Simulation summary

Compound  Case  Method  Result
[Ce(C6H6NO6)(H2O)5] in aqueous solution  distorted capped square antiprismatic, doublet, ligand bound by 1 amine N and 3 carboxyl O; ligand, in any protonation state: nitrilotriacetate  ωB97M-V/SMD//B3LYP-D4 with no outer waters  HOMO energy -8.522 eV; LUMO energy (may be a diffuse state) 0.418 eV; continuum solvation energy -357.2 kJ/mol; dipole moment 21.82 D
[Ru(C2H5O7P2)(OH)(H2O)2] in aqueous solution  octahedral, triplet, ligand bound by 1 alcohol O and 2 phosphoryl O, protonated at phosphoryl O ×2; ligand, in any protonation state: 1-hydroxyethane-1,1-diphosphonate  ωB97M-V/SMD//B3LYP-D4 with no outer waters  HOMO energy -9.600 eV; LUMO energy (may be a diffuse state) -1.772 eV; continuum solvation energy -227.3 kJ/mol; dipole moment 11.24 D
[AsO(PO4)(OH)]³⁻ trianion in the aqueous phase  trigonal pyramidal, singlet, ligand bound by 1 phosphoryl O; ligand, in any protonation state: phosphate  ωB97M-V/SMD//B3LYP-D4 with no outer waters  HOMO energy -8.427 eV; LUMO energy (may be a diffuse state) 1.344 eV; continuum solvation energy -1834.4 kJ/mol; dipole moment (about the center of mass) 10.56 D
[Cu(C3H5O3)(H2O)2] in aqueous solution  distorted T-shaped, singlet, ligand bound by 1 carboxyl O, protonated at alcohol O; ligand, in any protonation state: L-lactate  ωB97M-V/SMD//B3LYP-D4 with no outer waters  HOMO energy -8.655 eV; LUMO energy (may be a diffuse state) 0.580 eV; continuum solvation energy -96.7 kJ/mol; dipole moment 11.53 D
[Zr(C6H5O)(OH)3(H2O)2] in aqueous solution  distorted octahedral, singlet, ligand bound by 1 phenolic O; ligand, in any protonation state: phenolate  ωB97M-V/SMD//B3LYP-D4 with no outer waters  HOMO energy -8.412 eV; LUMO energy (may be a diffuse state) 0.636 eV; continuum solvation energy -171.1 kJ/mol; dipole moment 12.63 D
[La(C2H4NO2)2(H2O)5]⁺ in aqueous solution  capped square antiprismatic, singlet, ligand bound by 2 amine N and 2 carboxyl O; ligand, in any protonation state: glycinate  ωB97M-V/SMD//B3LYP-D4 with no outer waters  HOMO energy -9.898 eV; LUMO energy (may be a diffuse state) 0.328 eV; continuum solvation energy -596.5 kJ/mol; dipole moment (about the center of mass) 31.25 D
[Cd(C6H4O2)(OH)(H2O)]⁻ anion in water  roughly tetrahedral, singlet, ligand bound by 2 phenolic O; ligand, in any protonation state: catecholate  ωB97M-V/SMD//B3LYP-D4 with no outer waters  HOMO energy -7.117 eV; LUMO energy (may be a diffuse state) 0.594 eV; continuum solvation energy -259.7 kJ/mol; dipole moment (about the center of mass) 1.96 D
[ZnBr2(H2O)2] in aqueous solution  T-4 geometry, singlet spin state  ωB97M-V/SMD//B3LYP-D4 with no outer waters  HOMO energy -9.629 eV; LUMO energy (may be a diffuse state) 0.658 eV; continuum solvation energy -141.7 kJ/mol; dipole moment 13.80 D